HSE06 + SOC predicts that rhombohedral CaMgIn<sub>4</sub>S<sub>8</sub> in R3m has an undoped electrical conductivity over relaxation time at 900 K of 0.00085 ×10¹⁸ per Ω m s.
r²SCAN + SOC gives monoclinic FeAs<sub>4</sub> in C2/m (remark: The undoped crystal's own electrons and holes change the coefficient by 10 μV/K or more up to 10¹⁸ per cm³ at 300 K, up to 10¹⁹ at 600 K and up to 10²⁰ at 900 K, and the second set's often at heavier doping and lower temperature too. Those values hang on the gap, and on giving electrons and holes the same relaxation time. r2SCAN usually makes a gap too narrow. HSE06 gives these bands a gap of 0.66 eV) a conductivity-to-relaxation-time ratio (undoped, most conductive direction, 300 K) of 0.060 ×10¹⁸ per Ω m s, a conductivity-to-relaxation-time ratio (undoped, most conductive direction, 600 K) of 1.3 ×10¹⁸ per Ω m s, a conductivity-to-relaxation-time ratio (undoped, most conductive direction, 900 K) of 4.8 ×10¹⁸ per Ω m s, an undoped σ/τ along the second-best conducting axis at 300 K of 0.023 ×10¹⁸ per Ω m s, an undoped σ/τ along the second-best conducting axis at 600 K of 0.50 ×10¹⁸ per Ω m s and an undoped σ/τ along the second-best conducting axis at 900 K of 2.1 ×10¹⁸ per Ω m s.
r²SCAN + SOC predicts that BaAg2SiTe2Se2 in C2 (remark: The undoped crystal's own electrons and holes change the coefficient by 10 μV/K or more up to 10¹⁸ per cm³ at 600 K and up to 10¹⁹ at 900 K, and the second set's often at heavier doping and lower temperature too. Those values hang on the gap, and on giving electrons and holes the same relaxation time. r2SCAN usually makes a gap too narrow. HSE06 gives these bands a gap of 0.93 eV) has a conductivity-to-relaxation-time ratio (undoped, most conductive direction, 300 K) of 4.4e-05 ×10¹⁸ per Ω m s, a conductivity-to-relaxation-time ratio (undoped, most conductive direction, 600 K) of 0.020 ×10¹⁸ per Ω m s, a conductivity-to-relaxation-time ratio (undoped, most conductive direction, 900 K) of 0.20 ×10¹⁸ per Ω m s, an undoped σ/τ along the second-best conducting axis at 300 K of 3.1e-05 ×10¹⁸ per Ω m s, an undoped σ/τ along the second-best conducting axis at 600 K of 0.014 ×10¹⁸ per Ω m s and an undoped σ/τ along the second-best conducting axis at 900 K of 0.14 ×10¹⁸ per Ω m s.
r²SCAN + SOC gives tetragonal LaYCu<sub>2</sub>O<sub>2</sub>Te<sub>2</sub> in P4mm an undoped electrical conductivity over relaxation time at 900 K of 0.0023 ×10¹⁸ per Ω m s.